{"formula": "H-terminated Ge(111) (one H per surface Ge atom)", "case": "etch step (*Ge)3Ge(OH) + H2O(g) + H2O(g) → (*Ge)2Ge(OH)2 + *GeH + H2O(g) (H2O breaking the Ge-Ge back bond, with a second H2O as the proton's relay), 1.25 nm² supercell", "xc": "HSE06-D3(BJ)//r²SCAN+rVV10 with a ωB97M-V cluster correction", "remark": "not checked against measurements", "co-adsorption energy of both molecules before reaction (negative if bound) [eV]": -0.83, "reaction energy (from the separated reactants to the separated products) [eV]": 0.77, "reaction energy (from the separated reactants to the adsorbed products, before desorption) [eV]": 0.46, "desorption energy of the gaseous product [eV]": 0.31}